{"compound": "reaction Co(Me-amd)2* → Co(Me-amd)* + Me-amd* on Co/Si-terminated CoSi(100) precovered with 2.6 N(CH3)2 per nm²", "system": "1.56 nm² cell, Me-amd: N,N'-dimethylacetamidinate", "method": "rev-vdW-DF2", "remark": "a lower path may have been missed; DFT didn't follow the whole path", "length of the breaking Co-N bond in the transition state [angstrom]": 1.98, "abs(ν_imag) at the TS, rigid slab [cm-1]": 100, "Bader charge on the adsorbate in the transition state (net) [e]": -0.58, "ΔZPE‡ (forward) [eV]": -0.08}